Calculated properties

| crystal | symmetry | case | theory | remark | surface energy [J/m2] | experimental value |
|---|---|---|---|---|---|---|
| LiNbO3-type MgSiO3(11-20) slab | - | slab thickness = 4.8 Å | rigid-ion Morse (force field) | - | 1.68 | - |
| S-phase Al2CuMg(001) slab | - | slab thickness = 10.6 Å | PET-OMat-S (machine-learned potential) | - | 1.35 | - |
| Ni2Cu3 | R-3m | (10-11) surface, 8.6 Å film | DFT-PBEsol | - | 2.31 | - |
| CoB | Pnma | (001) surface, 7.8 Å film | DFT-PBEsol | - | 3.61 | - |
| In(0001) slab | P6_3/mmc, no. 194 | slab thickness = 8.3 Å | r²SCAN+rVV10 | - | 0.46 | In (I4/mmm): mean surface energy 0.63 J/m² (generally measured just below the melting point) |
| WC-type NbN(11-20) slab | P-6m2, no. 187 | slab thickness = 8.7 Å | MACE-MPA-0 (machine-learned potential) | - | 2.39 | - |
| ordered Sn0.5Ge0.5O2(001) slab | P2/c, no. 13 | slab thickness = 5.1 Å | PBE+D3(BJ) | doubtful: it includes the strain energy of another functional's geometry | 1.16 | - |
| Ti3Se4(0001) slab | P6_3/m, no. 176 | slab thickness = 5.3 Å | SevenNet-l3i5 (machine-learned potential) | - | 0.69 | - |
| PdCoFe2(110) slab | P4/mmm, no. 123 | slab thickness = 5.8 Å | DFT-PBE | - | 1.95 | - |
| chalcopyrite CdGeAs2(110) slab | I-42d, no. 122 | slab thickness = 16.8 Å | PW91 | doubtful: it includes the strain energy of another functional's geometry | 0.51 | - |
| CuAg(001) slab | P4/nmm, no. 129 | slab thickness = 21.5 Å | DFT (LDA) | doubtful: it includes the strain energy of another functional's geometry | 1.33 | - |
| AuK3Ge4(100) slab | Pmmn, no. 59 | slab thickness = 13.1 Å | DFT-r2SCAN | doubtful: it includes the strain energy of another functional's geometry | 0.35 | - |
| WNi(110) slab | P4/mmm, no. 123 | slab thickness = 5.6 Å | DFT-r2SCAN | - | 3.15 | - |
| NbMnC2(10-10) slab | P6_3/mmc, no. 194 | slab thickness = 4.9 Å | DFT-PBEsol | doubtful | 2.24 | - |
| Nb2TaN3(010) slab | Amm2, no. 38 | slab thickness = 8.9 Å | DFT-PBE | - | 2.93 | - |
| ZnPbNP | P3m1 | (11-20) surface, 5.7 Å film | PBE+D3(BJ) | doubtful: it includes the strain energy of another functional's geometry | 0.95 | - |
| AlCo(010) slab | C2/m, no. 12 | slab thickness = 5.8 Å | DFT-PBE | - | 2.02 | - |
| Nb2Se3(010) slab | P2_1/m, no. 11 | slab thickness = 6.9 Å | DFT-PBEsol | doubtful: it includes the strain energy of another functional's geometry | 0.94 | - |
| Cd2ZnS2Se | I-4m2 | (100) surface, 8.1 Å film | DFT-PBEsol | - | 0.39 | - |
| FeSi-type RuSi | P213 | (001) surface, 11.8 Å film | DFT-PBE | - | 2.11 | - |
| Sn2AgAu(10-10) slab | P-3m1, no. 164 | slab thickness = 14.9 Å | DFT (LDA) | - | 0.84 | - |
| CuO(101) slab | P4_2/mmc, no. 131 | slab thickness = 10.3 Å | DFT (LDA) | doubtful: it includes the strain energy of another functional's geometry | 0.97 | - |
| PdPtSi(100) slab | I-4m2, no. 119 | slab thickness = 10.1 Å | DFT-PBEsol | doubtful | 1.48 | - |
| TaGeSi(010) slab | Fdd2, no. 43 | slab thickness = 4.4 Å | DFT (LDA) | - | 2.06 | - |